Crystal; Case; Functional; Remark; Result
Se vacancy with added 2 H near the interface of amorphous Al2O3 on monolayer WSe2; 1.6 Å from interface 1 in monolayer WSe2; HSE06+D3(BJ); "one site in one model; includes a wider rearrangement of the stack; not checked against measurements"; "E_bind(2 H) referenced to free atoms, positive for binding, q = 0 for both initial and final states 5.42 eV; E_bind(2 H) referenced to free atoms, positive for binding, q = -1 for both initial and final states 5.44 eV; E_bind(2 H) referenced to free atoms, positive for binding, q = -2 for both initial and final states 5.81 eV; binding energy (positive if bound) relative to 2 free H atoms (Fermi level at the VBM of monolayer WSe2) 6.85 eV; binding energy (positive if bound) relative to 2 free H atoms (Fermi level at mid-gap of monolayer WSe2) 5.61 eV; binding energy (positive if bound) relative to 2 free H atoms (Fermi level at the CBM of monolayer WSe2) 5.70 eV"
Si vacancy with 2 added H atoms near the Si4O5N2/Si(001) interface; 3.4 angstroms inside the silicon from interface 1; r2SCAN; "one site in one model; a nearby site is lower; a lower state of another sort isn't counted; not checked against measurements"; "E_bind(2 H) referenced to free atoms, positive for binding, q = +2 for both initial and final states 6.26 eV; E_bind(2 H) referenced to free atoms, positive for binding, q = +1 for both initial and final states 6.36 eV; E_bind(2 H) referenced to free atoms, positive for binding, q = -1 for both initial and final states 6.39 eV; E_bind(2 H) referenced to free atoms, positive for binding, q = -2 for both initial and final states 6.12 eV; binding energy vs. 2 free H atoms (bound if > 0), Fermi energy at the conduction-band minimum of Si 6.39 eV"
an O vacancy with added 2 H near the interface of monoclinic HfO2(001) on amorphous SiO2; 6.2 Å into the amorphous SiO2 from interface 1; r2SCAN; "one site in one model; not checked against measurements"; "E_bind(2 H) referenced to free atoms, positive for binding, q = 0 for both initial and final states 5.17 eV; binding energy (positive if bound) relative to 2 free H atoms (Fermi level at mid-gap of monoclinic HfO2) 5.17 eV; binding energy (positive if bound) relative to 2 free H atoms (Fermi level at the CBM of monoclinic HfO2) 5.17 eV"
an S vacancy with added 2 H near the interface of amorphous HfO2 on monolayer WS2; 1.5 Å into the monolayer WS2 from interface 1; HSE06+D3(BJ); "one site in one model; its depth differs with its charge; not checked against measurements"; E_bind(2 H) referenced to free atoms, positive for binding, q = 0 for both initial and final states 5.70 eV
missing oxygen atom with 2 added hydrogen atoms near the interface of o-Hf0.5Zr0.5O2(100) on a-Al2O3; distance from interface 1 into the amorphous Al2O3: 0.0 Å; HSE06; "one site in one model; not checked against measurements"; "E_bind(2 H) referenced to free atoms, positive for binding, q = +1 for both initial and final states 4.30 eV; E_bind(2 H) referenced to free atoms, positive for binding, q = 0 for both initial and final states 5.50 eV; E_bind(2 H) referenced to free atoms, positive for binding, q = -1 for both initial and final states 5.53 eV; E_bind(2 H) referenced to free atoms, positive for binding, q = -2 for both initial and final states 6.05 eV; binding energy (positive if bound) relative to 2 free H atoms (Fermi level at the CBM of orthorhombic Hf0.5Zr0.5O2) 5.89 eV"
an O vacancy with added 2 H near the interface of amorphous Al2O3 on monolayer MoS2; 1.5 Å into the amorphous Al2O3 from interface 1; HSE06+D3(BJ); "one site in one model; includes a wider rearrangement of the stack; a lower structure may be missing; not checked against measurements"; "E_bind(2 H) referenced to free atoms, positive for binding, q = +2 for both initial and final states 4.56 eV; binding energy (positive if bound) relative to 2 free H atoms (Fermi level at the CBM of monolayer MoS2) 4.56 eV"
As vacancy carrying 2 added H near the interface of an Al2O3 layer on Ga-terminated GaAs(001); distance into GaAs from interface 1: 1.7 Å (upper cation-terminated (001) face of GaAs, Al2O3 overlayer); r2SCAN; "one site in one model; includes a wider rearrangement of the stack; not checked against measurements"; E_bind(2 H) referenced to free atoms, positive for binding, q = -1 for both initial and final states 6.23 eV
vacant O site with 2 hydrogen atoms introduced, located close to where amorphous Al2O3 meets the (001) face of bixbyite In2O3; distance from interface 1 into the amorphous Al2O3: 0.1 Å; r2SCAN; "one site in one model; includes a wider rearrangement of the stack; not checked against measurements"; E_bind(2 H) referenced to free atoms, positive for binding, q = 0 for both initial and final states 3.26 eV